Ca6Zn5Ga in Cmmm, #65, neutral vacant Zn site (site 1 of 3), 36-atom cell
functional: HSE
N(E) within ~0.4 eV of EF: 0.515 states/eV per atom

Fe5Si3 in I4/mcm, #140, As atom occupying a Si lattice site (next to 8 Fe and 2 Si), 1 in 12
functional: r²SCAN
N(E) within ~0.4 eV of EF: 0.527 states/eV per atom
DOS spin polarization near EF: -51.93 %
net spin magnetisation per cell: 38.3 μ_B
largest local magnetic moment (spin contribution): 2.200 μ_B